- aqueous-phase reaction between SiCl₄ and HF forming HCl and SiFCl₃, pure water as a continuum only, non-dissociated solutes at 1 mol/L: DLPNO-CCSD(T)/CBS//B3LYP-D4 plus ωB97M-V/SMD solvation (remark: checked against only a few measurements; the continuum hydrates HF too weakly) ΔG at 25 °C -40.9 kJ/mol
- amorphous Si2N2O with 1.7 NH2, 3.4 OH and 3.4 NH per nm², reaction NH2* + H2O2 → OOH* + NH3 (surface group's replacement), lateral cell area of 1.18 nm²: r²SCAN+rVV10 (remark: not checked against measurements; its edge-sharing tetrahedra may be unusually reactive; one patch of a glass that a learned potential made) net reaction energy including product desorption, from separated reactants to separated products -0.48 eV, energy change from separated reactants to products still adsorbed on the surface -0.91 eV, product desorption energy 0.43 eV
- initially bare Ru(0001), then modified (added H: 1.3 per nm²), recoil ejection of H from the surface, kick along the outward normal to the H atom, which has 3 H-Ru bonds to the surface and is outermost, 0.76 nm² cell at 0 K: RPBE on r²SCAN geometries (remark: the same calculation in r2SCAN missed its lab check on differences between elements' cohesive energies) single-point removal energy of neutral H with no geometry optimization 2.72 eV
- an adlayer of atomic H on Ni/Si-terminated NiSi(111), 1.16 nm² cell: RPBE//rev-vdW-DF2 (remark: not checked against measurements; the surface itself rearranges) average formation energy per adsorbate at a coverage of 10.4 nm⁻², relative to gas-phase H₂ -0.13 eV, average formation energy per adsorbate at a coverage of 23.3 nm⁻², relative to gas-phase H₂ 0.20 eV
- zircon-type hafnium silicate, Si-site vacancy (VSi), charge +1, spin 3/2, about Cs symmetry, nucleus: Hf with 8 O at 2.11 to 2.22 Å, 4.63 Å from the atom with the most spin: DD-PBE0 on HSE06 geometries (remark: this charge is never the stable one; a lower, rearranged state exists; the state is in doubt; the ground state is unsure) atomic spin population (Voronoi partitioning) -0.013 electrons
- bilayer of GaSe-type Ga2SSe (Se-Ga-Ga-S from the bottom) on H-MoTe2 in AbA BaaB stacking, stacking sequence read from the bottom up, capital letters denote anions, lattice-matched by strain: optB86b-vdW (remark: not checked against measurements; sensitive to the choice of valence shells) spacing of the atomic planes bounding the van der Waals gap 3.342 angstrom
- removal of a neutral CO fragment from AuCl(CO)⁺ in vacuum to leave AuCl⁺: ωB97M-V//ωB97X-D3(BJ) (remark: not checked against measurements) dissociation energy (T = 0 K) 2.11 eV
- amorphous Al2O3 with 7.2 OH per nm², full inhibitor layer of iodoethane (bound by EtI + H* → C2H5* + HI), 1.11 nm² cell, 4.5 molecules per nm²: r²SCAN+rVV10 (remark: one patch of a glass that a learned potential made; the full layer is unfavourable at 200 °C and 100 Pa; the slab has a lower form) average length of the C–O bonds anchoring the molecules to the surface 1.42 angstrom, mean Q_Bader of a molecule's largest adsorbed fragment 0.56 e, change in the surface-normal dipole moment per cell compared with the uninhibited surface, positive if its positive end is on the vacuum side 0.09 e Å